Calculated properties

formula & space group & case & theory & remark & result \\
\hline
fcc Cu Σ5(310)[001] STGB (Se on a host site at the boundary) & - & one Se atom per 0.20 nm² of GB area, tension normal to the GB at 0 K, lateral lattice parameters fixed, 40-site bicrystal, minimum width 3.6 Å, GB spacing 12 Å, strain relative to the length of the clean bicrystal & DFT (r2SCAN) & - & distance between the Cu-Cu neighbours that the load stretches most (at 0% strain) 2.80 Å; r$_{void}$ (largest void, to the closest nucleus) at 0% applied strain 2.1 Å \\
AlF$_3$ in amorphous form & - & reaction Al(hfac)* + F* + Hhfac(g) → Al(hfac)2* + HF(g) at a top Al atom (originally bonded to 5 F), 1.39 nm² slab cell & rev-vdW-DF2//r2SCAN+rVV10 & not checked against measurements; crowded by its periodic images; one site of one small amorphous model & reaction energy of ligand uptake -0.11 eV \\
O at the bcc Mo Σ9 (114)[1-10] symmetric tilt GB & - & 0.84 nm² per solute atom & DFT (r2SCAN) & this method missed its lab check & solute binding energy at the most stable site relative to an interstitial site in bulk Mo, negative if bound -2.42 eV \\
the gas-phase dissociation InEt3 → InEt2 + C2H5 & - & - & PBE0-D3(BJ)//ωB97X-D3(BJ) & not checked against measurements & bond cleavage energy at 0 K 2.30 eV \\
isolated N⁰–Re⁰ atom pair & - & head-on approach along the lowest potential curve found, at the stated c.m. energy & scalar-relativistic MP2 & not checked against measurements; lacks spin-orbit coupling, which matters here & distance of closest approach r$_0$ at E = 1 eV 1.294 Å; distance of closest approach r$_0$ at E = 3 eV 1.262 Å; distance of closest approach r$_0$ at E = 10 eV 1.179 Å; distance of closest approach r$_0$ at E = 30 eV 1.043 Å; distance of closest approach r$_0$ at E = 100 eV 0.849 Å \\
a-C:H with 36 at.% H (modeled as C$_{96}$H$_{54}$) & - & one H2O molecule & PBE0-D3(BJ) on r2SCAN+rVV10 geometries & not checked against measurements; the glass is a bond-switching model; for the intact gas, which may also react with the glass & permeation energy barrier ΔE$_{perm}$ (top of the easiest pathway through the glass, with the free gas as zero), median value for 5 cells 0.99 eV; median diffusion barrier over 5 cells (highest point on the lowest-barrier path through the glass, relative to the lowest-energy site) 1.36 eV \\
InGaZnO$_4$ & P2/m & Li$_\text{Zn}$–N$_\text{O}$ complex, Ga and Zn ordered in rows, charge -1, spin 1/2, on the O site with 2 Ga and 2 Zn at a mean 2.03 Å, about Cs symmetry, nucleus: Zn with 1 N at 1.96 Å and 3 O at 1.98 to 2.05 Å, 1.96 Å from the atom with the most spin & r2SCAN on HSE06 geometries & the isotropic part lacks core polarization & isotropic part of the zinc-67 hyperfine coupling -29.8 MHz; axial hyperfine parameter b(⁶⁷Zn) (where A∥ = a + 2b) -1.56 MHz \\
Si(111), with one OH on each top Si atom & - & recoil ejection of H from the surface, 5.394 eV primary knock-on atom H, 0.01 Å deeper than the outermost atom, 1 H–O bond to the slab, directed along the normal toward vacuum, 1.15 nm² cell, 0 K, one simulation & r2SCAN molecular dynamics & - & F$_{restoring}$ on H at t = 1.76 fs 5.28 eV/Å; F$_{restoring}$ on H at t = 4.14 fs 4.68 eV/Å; F$_{restoring}$ on H at t = 9.08 fs 0.38 eV/Å; F$_{restoring}$ on H at t = 16.5 fs 0.06 eV/Å \\
amorphous 2:1:1 indium-gallium-zinc oxide & - & Zn atom (bonded to 4 O; 3.11 Å from the defect) at an O vacancy holding one H (charge -1; as H on metal; the missing O was bonded to 1 In and 2 Ga; nearest metals Ga at 1.9 Å, In at 2.0 Å, Ga at 2.7 Å, Zn at 3.1 Å and Zn at 3.3 Å) & DFT (r2SCAN) & not checked against measurements; a learned potential made the glass; it may ionize in a larger cell; metals trap two of the electrons, and in HSE06 such forms are almost never as stable as charge +1; without the cell's charged background, about 0.2 eV higher per unit of positive charge; with the core hole its sign may differ & initial-state contribution to the Zn 1s binding energy shift from the average over Zn atoms in the defect-free film -0.10 eV; Zn 1s BE shift (initial state only, same atom, defective minus pristine) 0.13 eV \\
amorphous 1:3:2 indium-gallium-zinc oxide & - & O atom (bonded to 2 Ga and 1 Zn; to 1 In, 1 Ga and 1 Zn without the defect; 2.31 Å from the defect) at interstitial H (charge -1; as H on metal; nearest metals In at 1.7 Å, Zn at 1.9 Å, Ga at 2.3 Å, Ga at 2.9 Å and In at 3.3 Å) & DFT (r2SCAN) & not checked against measurements; a learned potential made the glass; usually not the lowest form at this charge; without the cell's charged background, about 0.2 eV higher per unit of positive charge; with the core hole its sign may differ & initial-state contribution to the O 1s binding energy shift from the average over O atoms in the defect-free film -0.56 eV; O 1s BE shift (initial state only, same atom, defective minus pristine) -0.51 eV \\
clean Ru(0001) & - & RuO4 adsorbed on a full inhibitor layer of ethanethiol (bound by EtSH → C2H5S* + ½ H2; 6.3 per nm²), cell footprint 1.57 nm², gas pressure set to 10 Pa & transition-state theory on r2SCAN+rVV10 & not checked against measurements; each molecule is taken to wait as the bound ion; it binds more strongly between the inhibitors; the adsorbed precursor is ionized, so this holds only at about one per cell; with estimated vibrations & log10 of the fractional coverage of physisorbed or chemisorbed intact molecules in equilibrium with the gas at 250 °C, not counting reactions 0.0 \\
monoclinic ZrO$_2$ (P21/c) with 6.25% of its metal sites occupied by Si and 1.56% of its O sites empty, the vacancies being uncompensated & - & 0 GPa, Zr$_{30}$Si$_2$O$_{63}$ quasirandom supercell, single configuration & hybrid DFT (HSE06) & not checked against measurements & average clamped static dielectric constant 19.0; mean optical dielectric constant 4.51; smallest principal component of the clamped static dielectric tensor 16.3; intermediate principal static dielectric constant at constant strain 19.3; greatest principal value of the static relative permittivity tensor at zero strain change 21.3 \\